Computed values

With r²SCAN, we obtain for monoclinic Ca<sub>2</sub>V<sub>3</sub>O<sub>8</sub> in C2/m an incompressibility of 129 GPa.
Calculations on trigonal ScHfSbO<sub>6</sub> in P312 with r²SCAN yield an incompressibility of 173 GPa.
Calculations on Y3Au4Ga7 in C2/m with r²SCAN yield an incompressibility of 100 GPa.
Calculations on trigonal Sr<sub>9</sub>Sn<sub>3</sub>N<sub>2</sub> in P-3m1 with r²SCAN yield an incompressibility of 35 GPa.
Calculations on La2SnO2 in I4/mmm with r²SCAN yield an incompressibility of 57 GPa.
With r²SCAN, we obtain for rhombohedral Sc<sub>2</sub>Mg<sub>3</sub>Ag<sub>3</sub> in R3m an incompressibility of 69 GPa.
With r2SCAN+rVV10, we obtain for BiInO2 in P63/mmc an incompressibility of 130 GPa.
Calculations on rhombohedral BiSc<sub>3</sub>(BO<sub>3</sub>)<sub>4</sub> in R3 with r²SCAN yield an incompressibility of 141 GPa.
Calculations on triclinic LiCrMo<sub>2</sub>O<sub>8</sub> in P-1 with r2SCAN+U yield an incompressibility of 62 GPa.
Calculations on monoclinic La<sub>2</sub>PtSi<sub>2</sub> in C2/m with r²SCAN yield an incompressibility of 77 GPa.
With PBEsol, we obtain for orthorhombic Sr<sub>4</sub>PtCu<sub>3</sub> in Pmm2 an incompressibility of 35 GPa.
Calculations on K2Zn(NH2)4 in P-1 with r2SCAN+rVV10 yield an incompressibility of 20 GPa.